monoclinic ZrNb₅C₆ (C2/m, #12) was studied in r²SCAN, where its net magnetic moment μ equals 0.00 Bohr magnetons per atom.

hexagonal CaPt₂B (P6₂22, #180) was studied in r2SCAN, intrinsic part, bands filled at 300 K, where its r2SCAN spin Hall conductivity with spin polarization parallel to the spin current equals 18 ħ/e S/cm and its intrinsic spin Hall conductivity calculated with r²SCAN equals 206 ħ/e S/cm.

Within r2SCAN+rVV10, 1T'-TaTe₂ is found to have a shear modulus G of 26 GPa and a Young's modulus E of 65 GPa.

Within r²SCAN, the (102) face of orthorhombic HfGeTe₃ (Pnma, #62) is found to have an E_surf of 0.07 J m-2.

Within r²SCAN, orthorhombic HgPd₄Te₃ (Imm2, #44) is found to have a D_calc of 9.87 g/cc, a formation energy ΔE_cp relative to the most competing phases of 26 meV/atom, an E_coh of 3.29 eV per atom and a Fermi-level density of states of 0.54 per eV per atom.

Within r²SCAN, the (110) face of monoclinic Ca₂Si₅N₈ (Cc, #9) (remark: may be polar) is found to have an E_surf of 2.24 J m-2.

Within r²SCAN, LiCdGe (P-6m2) is found to have a theoretical E_gap of 0.00 eV.

orthorhombic Mg₂HgS₃ (Cmc2₁, #36) (temperature: 300) was studied in Boltzmann equation in r2SCAN+rVV10, where its mean κ_lat at T = 300 K obtained by solving the phonon Boltzmann equation with r2SCAN force constants equals 2.30 W/mK, its smallest principal value of the lattice thermal conductivity tensor at 300 K from r²SCAN with van der Waals interactions equals 1.91 W/mK, its ratio of largest to smallest principal lattice thermal conductivity at 300 K from the phonon Boltzmann equation at the r²SCAN level equals 1.53, its mean relative spectral width of the phonon modes at 300 K from Boltzmann transport theory at the r²SCAN level equals 2.63 % and its ratio of coherence conductivity κ_c to total lattice thermal conductivity κ_L at 300 K (BTE with the r2SCAN functional) equals 7.67 %.

orthorhombic BaCd₂O₃ (Imm2, #44) (bands: hse06, direction: fastest, kelvin: 300, field: 300, length: 50, mass: 0.29, screening: 0.188) was studied in ensemble Monte Carlo (on r2SCAN's valleys corrected by HSE06, with an input set by hand) (remark: with an input chosen by hand), where its electron peak velocity v_peak equals 1.72 10⁷ cm/s, its field required for 90% of maximum electron velocity equals 310 kV/cm, its electron drift velocity v_d at E = 300 kV/cm equals 1.53 10⁷ cm/s, its mean electron energy ⟨E⟩ (F = 300 kV/cm) equals 0.173 eV, its average electron velocity over the first 50 nm at 300 kV/cm equals 1.47 10⁷ cm/s and its Monte Carlo electron mobility along the field equals 89 cm2/V·s.

Within HSE06, CdGe2I6 (P-31m) is found to have a theoretical E_gap of 2.65 eV.

ZnInAsTe (R3m) was studied in r2SCANh, where its low-frequency dielectric constant equals 12.3.

Within r²SCAN, trigonal Ba₃SrNb₂O₉ (P3̄m1, #164) (remark: without LO-TO splitting) is found to have a maximum zone-center phonon frequency (no LO-TO splitting) of 829 cm-1.

Within r2SCAN+DMFT at 600 K with a fixed double counting, tetragonal MnCo₄Ga₅ (P4/mmm, #123) (remark: sensitive to the assumed scattering) is found to have a DMFT power factor in the paramagnetic state at 600 K of 8.0 μW/(cm K²).

Within r²SCAN, cubic ScMo₂ (Fd3̄m, #227) is found to have a theoretical E_gap of 0.00 eV.

Within r2SCAN+rVV10, orthorhombic Pb₂Ga₂S₅ (Pbca, #61) is found to have a volume of 22.9 Å3/atom.

trigonal Mg₂VO₃ (P3̄m1, #164) was studied in r²SCAN, where its D_calc equals 4.34 g/cc, its formation energy ΔE_cp relative to the most competing phases equals 10 meV/atom and its E_coh equals 5.50 eV per atom.

cubic HfB₁₂ (Fm3̄m, #225) was studied in the Boltzmann equation for a metal (r2SCAN, scaled by Ziman's formula, with PBEsol's spin-orbit correction), where its resistivity due to phonon scattering at 77 K, calculated with Ziman's formula equals 5.81 μΩ-cm.

monoclinic AgCl₂ (C2/m, #12) was studied in r2SCAN+rVV10, where its maximum atomic magnetic moment μ_max equals 0.35 Bohr magnetons, its volume magnetization μ_0M equals 0.00 T and its energetic preference for ferromagnetism over the lowest-lying alternative ordering equals -26 meV per magnetic atom.

Within vdW-DF3-opt2, rhombohedral In₃Te₂ (R3̄m, #166) is found to have a net magnetic moment μ of 0.00 Bohr magnetons per atom.

pseudobrookite-type Ga₂TiO₅ was studied in r2SCAN+rVV10 with independent particles and HSE06's gap, at 589 nm, where its birefringence at 589 nm (if below the direct band gap) equals 0.054 and its refractive index at 589 nm (for photon energies below the direct gap) equals 2.05.

Within r2SCAN+rVV10, tetragonal Cd₂GeSe₄ (I4̄2m, #121) is found to have a compression modulus of 32 GPa.

monoclinic Cd₂ZnSe₂S (Cm, #8) was studied in r²SCAN, where its net magnetic moment μ equals 0.00 Bohr magnetons per atom.

The (101̄1) face of hexagonal Sc₃SeS₂ (P6₃/mmc, #194) was studied in r²SCAN, where its E_surf equals 0.90 J m-2.

Within r2SCAN+rVV10, monoclinic K₃Hg₄F₁₂ (Pm, #6) is found to have a volume of 17.4 Å3/atom.